DFT results

When CIN in Pmmn (at 1.5 GPa) is calculated with HSE06+BSE, the Eb^exc of the direct-exciton ground state is 1.127 eV, the excitation energy of the lowest-lying bright excitonic state is 3.914 eV and the refractive index at λ = 589 nm from the Bethe–Salpeter equation is 2.052. We ran HSE06+BSE on SrO₂ (strontium oxide) in Pnma, orthorhombic and found that its Eb^exc of the direct-exciton ground state is 2.592 eV.